First-principles data

With r2SCAN+rVV10, we obtain for the reaction Si* + SnCl4(g) → [1 Sn in Si's place]* + SiCl4(g) at a top Si atom (originally bonded to 4 O) on a-SiO2, 1.4 free OH per square nanometre (surface area of 1.45 nm² per cell) (remark: not checked against measurements; another Si also takes a fifth neighbour, which the equation doesn't show; one patch of a glass that a learned potential made; the site is in a strained three-membered ring; the surface is metastable, as it has a lower form) a reaction energy of the conversion of 2.32 eV. Calculations on the reaction Zr* + GeCl4(g) → [1 Ge in Zr's place]* + ZrCl4(g) at a top Zr atom (originally bonded to 6 O) on bare monoclinic ZrO2(-111) (1.33 nm² cell) with RPBE//r2SCAN+rVV10 (remark: not checked against measurements) yield a reaction energy of the conversion of 1.80 eV.